DFT results

Task: estimate the RPBE ΔSCF on r2SCAN+rVV10 geometries result for a surface Ti atom (bonded to 8 Si, and to C of the adsorbate; 0.1 Å below the adsorbate-free surface's top heavy atom) beside intact adsorbed CH2 on bare C54-TiSi2(001) (coverage 0.64 per nm²) (remark: its lab check passed, but had no case like this; the thin slab distorts; the surface is metastable, as it has a lower form).
Answer: Ti 2p3/2 binding energy shift relative to the substrate peak 0.32 eV

Task: estimate the r2SCAN ΔSCF on r2SCAN+rVV10 geometries result for a surface Ti atom (bonded to 5 N and H, and to C of the adsorbate; 0.1 Å below the adsorbate-free surface's top heavy atom) beside the adsorbed product of the step AlMe2* → AlMe* + Me* (earlier: AlMe3 monomer dissociates at its bond to Me) on bare TiN (100) substrate (adsorbed at an areal density of 0.86/nm²) (remark: its lab check passed, but had no case like this; the program warned about the relaxation's electronic state; the product may have lower forms).
Answer: Ti 2p3/2 binding energy shift relative to the substrate peak 0.20 eV, initial-state part of BE(Ti 2p3/2) − BE(substrate Ti 2p3/2) 0.30 eV and Ti 2p3/2 final-state shift vs. the substrate line -0.10 eV

Q: What does PBEsol ΔSCF on r2SCAN+rVV10 geometries give for a Ti atom (bonded to 4 F, and to 2 O of the surface) of intact adsorbed TiF4 on (-111)-oriented monoclinic HfO2 after surface hydroxylation (2.3 × 10¹⁴ terminal and 2.3 × 10¹⁴ bridging OH groups/cm²) (adsorbed at an areal density of 0.76/nm²) (remark: not checked against measurements; less sure, as electrons probably drifted into a level that the hole pulls down; less sure for a transition metal in a compound)?
A: The Ti 2p3/2 binding energy shift relative to Ti bonded to 4 F in gas-phase TiF4 is -3.18 eV.

Task: estimate the r2SCAN ΔSCF on r2SCAN+rVV10 geometries result for a surface Ti atom (bonded to 5 O, and to F of the adsorbate; 0.8 Å below the adsorbate-free surface's top heavy atom) beside reacted SiF4 (split into F3Si (on O and Ti) and F (on Ti)) on bare anatase TiO2(101) (coverage 0.86 per nm²) (remark: its lab check passed, but had no case like this; other products may be lower; less sure for a transition metal in a compound).
Answer: Ti 2p3/2 binding energy shift relative to the substrate peak -0.07 eV, initial-state part of BE(Ti 2p3/2) − BE(substrate Ti 2p3/2) -0.30 eV and Ti 2p3/2 final-state shift vs. the substrate line 0.23 eV